With DFT-r2SCAN, we obtain for Sc6Mg23 in Fm-3m a formation energy of 0.0 eV atom⁻¹.

With DFT-r2SCAN, we obtain for orthorhombic AlGa5Mg6 in Immm a formation energy of -0.1 eV atom⁻¹.

Calculations on Cs2Ca(CO3)2 in R-3m with DFT-r2SCAN yield a formation energy of -2.1 eV atom⁻¹.

With DFT-r2SCAN, we obtain for TbCr2Si2 in I4/mmm a formation energy of -0.6 eV atom⁻¹.

With DFT-r2SCAN, we obtain for Y3Sc2Mg in P4/mmm a formation energy of 0.0 eV atom⁻¹.

Calculations on monoclinic SnRh2Sr2 in C2/c with DFT-r2SCAN yield a formation energy of -0.6 eV atom⁻¹.

Calculations on orthorhombic Bi4EuSr in Amm2 with r²SCAN+rVV10 yield a formation energy of -0.7 eV atom⁻¹.

With DFT-r2SCAN, we obtain for tetragonal AlPt2MgCa in I-4m2 a formation energy of -1.0 eV atom⁻¹.

Calculations on tetragonal PdNb4Ta5 in P4/mmm with DFT-r2SCAN yield a formation energy of -0.1 eV atom⁻¹.

Calculations on orthorhombic AgPt6Pd in Amm2 with DFT-r2SCAN yield a formation energy of 0.0 eV atom⁻¹.

With r²SCAN+rVV10, we obtain for trigonal MgCa2Cs3Cl9 in P-3m1 a formation energy of -2.6 eV atom⁻¹.

With DFT-r2SCAN, we obtain for Cu2RhGa in F-43m a formation energy of -0.3 eV atom⁻¹.

Calculations on orthorhombic Sn6InSr2 in Immm with DFT-r2SCAN yield a formation energy of -0.3 eV atom⁻¹.

Calculations on C12H16Br2 in P21/c with r²SCAN+rVV10 yield a formation energy of -0.1 eV atom⁻¹.

Calculations on rhombohedral Hf3PdS6 in R-3 with DFT-r2SCAN yield a formation energy of -1.6 eV atom⁻¹.

With r²SCAN+U+rVV10, we obtain for Tl2MnBr3Cl in Immm a formation energy of -1.1 eV atom⁻¹.

Calculations on NiRuSe4 in P21/c with DFT-r2SCAN yield a formation energy of -0.4 eV atom⁻¹.

With DFT-r2SCAN, we obtain for rhombohedral Al9Ca2Sr3 in R-3m a formation energy of -0.3 eV atom⁻¹.

Calculations on monoclinic NbZrSc2N4 in P2/m with DFT-r2SCAN yield a formation energy of -1.9 eV atom⁻¹.

Calculations on triclinic PdLaF6 in P-1 with DFT-r2SCAN yield a formation energy of -2.9 eV atom⁻¹.

With DFT-r2SCAN, we obtain for Zr4Ti2In3C3 in C2/c a formation energy of -0.8 eV atom⁻¹.

With DFT-r2SCAN, we obtain for ZnSiF6 in P-31c a formation energy of -3.1 eV atom⁻¹.

Calculations on MnAu2Zn in P4/mmm with DFT-r2SCAN yield a formation energy of -0.3 eV atom⁻¹.

With DFT-r2SCAN, we obtain for hexagonal Cu4NiY in P-6m2 a formation energy of -0.2 eV atom⁻¹.

With DFT-r2SCAN, we obtain for Y2MgRu in P4/mmm a formation energy of -0.3 eV atom⁻¹.

With DFT-r2SCAN, we obtain for monoclinic SrP3N6H in P21/c a formation energy of -0.9 eV atom⁻¹.

Calculations on tetragonal NiKFr2F6 in I4/mmm with r²SCAN+U yield a formation energy of -2.6 eV atom⁻¹.

Calculations on Y6SiTe5 in C2/m with r²SCAN+rVV10 yield a formation energy of -1.5 eV atom⁻¹.

With DFT-r2SCAN, we obtain for cubic BiCo6Sc12 in Im-3 a formation energy of -0.3 eV atom⁻¹.

Calculations on rhombohedral Ga4Ir2RhY in R-3m with DFT-r2SCAN yield a formation energy of -0.7 eV atom⁻¹.

Calculations on Sc4InC2As in P-6m2 with DFT-r2SCAN yield a formation energy of -0.8 eV atom⁻¹.

Calculations on orthorhombic C22H14Br2N2 in Pnc2 with r²SCAN+rVV10 yield a formation energy of 0.1 eV atom⁻¹.